(10-10)-oriented InVNbC surface (#164) by DFT (r2SCAN) => electron work function 4.10 eV
(105)-oriented Ag3Zr2 surface (#129) by DFT (r2SCAN) => electron work function 3.99 eV
(111)-oriented orthorhombic palladium monogermanide surface by r2SCAN+rVV10 => electron work function 4.72 eV
(101)-oriented NbHfAs surface (#62) by DFT (r2SCAN) => electron work function 3.72 eV
(11-22)-oriented W5N6 surface (#193) by DFT (r2SCAN) => electron work function 4.47 eV
(101)-oriented AlPd2 surface (#62) by DFT (r2SCAN) => electron work function 4.62 eV
(31-3)-oriented Ag5Mg2Li5 surface (#12) by DFT (r2SCAN) => electron work function 3.57 eV
(10-1)-oriented Bi2Sc3Te surface (#12) by r2SCAN+rVV10 => electron work function 3.71 eV
(001)-oriented InNbHf2 surface (#63) by DFT (r2SCAN) => electron work function 4.28 eV
(103)-oriented PtLa2O4 surface (#139) by DFT (r2SCAN) => electron work function 4.90 eV
ScAgSn2 (P4/mmm), (211) surface by DFT (r2SCAN) => electron work function 4.01 eV
C54 TiSi2 (Fddd), (101) surface by DFT (r2SCAN) => electron work function 4.95 eV; vs experiment: TiSi2 (Fddd): work function = 3.95 eV
(10-10)-oriented Ga9Ni2K surface (#191), no spin by DFT (r2SCAN) => electron work function 3.52 eV
(10-11)-oriented C14 Ir2Mg surface by DFT (r2SCAN) => electron work function 4.42 eV
BiInO2 (P63/mmc), (10-11) surface by r2SCAN+rVV10 => electron work function 4.54 eV
(321)-oriented B2 terbium bismuthide surface by r2SCAN+rVV10 => electron work function 3.58 eV